Simulation summary

an O vacancy near the interface of amorphous Al2O3 on amorphous SiO2 (5.2 Å into the amorphous Al2O3 from interface 1, at a site bonded to 4 Al) was studied in HSE (remark: one site in one model; a metastable level; the glass itself may hold the carrier; a nearby site is lower; a lower state of another sort isn't counted; includes a wider rearrangement of the stack; not converged with the cell's size; a lower structure may be missing; this method missed its lab check; includes rebonding), where its vertical trap level ET − EV(a-Al2O3) for charge +1 → +2 equals 2.83 eV, its reorganisation energy released in charge state +2 after vertical charge transition from +1 equals 1.87 eV and its configuration coordinate displacement ΔQ for the +2/+1 transition equals 3.9 amu^½ Å.